Calculated properties

Task: estimate the r2SCAN+rVV10 result for the reaction Si-H + H2O → Si-OH + H2 of one molecule with one Si-H bond in amorphous SiCN:H dielectric whose H atomic fraction is 21% (represented by Si₄₆N₃₂C₂₆H₂₈) (at one 1.49 Å bond picked for a low transition state, with the attacked Si bonded to 1 H, 1 N and 2 C, and the leaving H to 1 Si, with the molecule beside it, before it reacts) (remark: the glass is a bond-switching model).
Answer: Bader effective charge of the Si being attacked 2.63 e, partial charge (Bader) on the leaving H -0.67 e, Bader charge on the O atom of the molecule -1.26 e and net Bader charge on the transferring H 0.59 e

Task: estimate the r2SCAN-D4//ωB97X-D3(BJ) result for the BCl₂(AsH₃) + Cl⁻ channel of DEA to gaseous BCl₃(AsH₃) (remark: not checked against measurements).
Answer: thermochemical threshold at 0 K 0.85 eV

Q: What does rev-vdW-DF2//r2SCAN+rVV10 give for RuO4 adsorbed on a full inhibitor layer of 1-hexyne (bound by BuCCH → C6H9* + ½ H2; 6.1 per nm²) on Cu (111), bare (in-plane cell area 1.48 nm²) (remark: not checked against measurements; it binds more strongly between the inhibitors; the adsorbed precursor is ionized, so this holds only at about one per cell)?
A: The adsorption energy for molecular (undissociated) adsorption, negative if favorable is -0.94 eV.

Task: estimate the HISS result for Os on Zr's site in monoclinic ZrO2 in P21/c (net spin 3 μB at charge +1 and 2 μB at charge 0) (remark: such values missed their lab check).
Answer: Franck–Condon relaxation energy in charge state +1 after a vertical transition from charge state 0 0.93 eV, Huang–Rhys factor in charge state +1, starting from the geometry of charge state 0 15, energy of the effective phonon mode at charge +1, 1D configuration coordinate for the +1/0 transition 54 meV, Franck–Condon relaxation energy in charge state 0 after a vertical transition from charge state +1 0.93 eV, Huang–Rhys factor in charge state 0, starting from the geometry of charge state +1 16 and energy of the effective phonon mode at charge 0, 1D configuration coordinate for the +1/0 transition 53 meV

Q: What does r2SCAN+rVV10 give for lone Fe atom on a substrate-free pristine 1H-MoSe₂ single layer (remark: this method missed its lab check)?
A: The E_sheet + E_free atom − E_sheet+atom at the most stable site is 1.67 eV, the transition-state energy for penetration relative to the free atom is -0.77 eV, the energy of the Fe atom at its global minimum site, bulk Fe as reference is 3.21 eV and the transition-state energy for passing through the sheet, relative to bulk Fe is 4.12 eV.

Q: What does transition-state theory on rev-vdW-DF2//r2SCAN+rVV10 give for the reaction OH* + EtOH → OEt* + H2O (EtOH = ethanol) on OH-terminated amorphous SiO₂ (4.1 OH nm⁻²) (1.45 nm² slab cell, gas phase at 10 Pa) (remark: this method missed its lab check on sticking probabilities; a higher saddle may lie on the way; one patch of a glass that a learned potential made; the saddle covers only part of the step; the slab has a lower form)?
A: The log₁₀ of the net reaction rate per surface site (s⁻¹) at 150 °C, side reactions ignored is -4.6, the log₁₀ of the net reaction rate per surface site (s⁻¹) at 250 °C, side reactions ignored is -3.9, the log₁₀ of the net reaction rate per surface site (s⁻¹) at 350 °C, side reactions ignored is -3.5 and the log₁₀ of the net reaction rate per surface site (s⁻¹) at 450 °C, side reactions ignored is -3.1.

Task: estimate the harmonic transition-state theory on RPBE//rev-vdW-DF2 result for the dissociation step *CNC(CH₂)NC → *CH₂CNC + *CN on the (0001) facet of Ru.
Answer: log10 k_fwd (s⁻¹) at 200 °C 2.9, log10 k_fwd (s⁻¹) at 300 °C 4.8, log10 k_fwd (s⁻¹) at 400 °C 6.2 and log10(k_rev/s⁻¹) at 300 °C, per site at unit coverages 3.6

Q: What does RPBE ΔSCF on r2SCAN+rVV10 geometries give for a surface Ta atom (bonded to 5 N, and to C of the adsorbate; 0.6 Å below the adsorbate-free surface's top heavy atom) beside reacted hexafluorobutadiene (split into C4F2 (on N and Ta) and 4 × F (on Ta)) on distorted cubic TaN(100) without adsorbates (surface concentration Γ = 0.65 nm⁻²) (remark: its lab check passed, but had no case like this; the thin slab distorts; the surface is metastable, as it has a lower form; the slab is probably too thin, so it may be 0.4 eV off; other products may be lower)?
A: The Ta 4f7/2 binding energy shift relative to the substrate peak is -0.13 eV.